| crystal | symmetry | system | theory | remark | computed electronic band gap [eV] |
|---|---|---|---|---|---|
| Sb2 Se2 Te1 | No. 166 | -3% uniaxial strain along [0001] | HSE06+D3(BJ) | - | 0.42 |
| InAl3P2As2 | Amm2 | +3.6% uniaxial strain along [100] | PBE0 | - | 2.78 |
| Ba2TeSe2S | P1 | - | SCAN | doubtful: the k-mesh, or the interpolation on it, may be too coarse | 0.27 |
| Mg3 Ni1 O4 | No. 221 | +1.5% uniaxial strain along [110] | PBEsol+DMFT | - | 4.67 |
| Be2Hg2STe3 | Pmm2 | - | r2SCAN0 | - | 1.90 |
| ordered Hf0.5Ti0.5Te3 | No. 6 | - | HSE06+D3(BJ) | - | 0.00 |
| LaAg4In | F-43m | - | DFT (r2SCAN) | - | 0.28 |
| Au9 Hf1 Nb2 | No. 164 | on the lattice of Nb2VAu9 | DFT (r2SCAN) | - | 0.00 |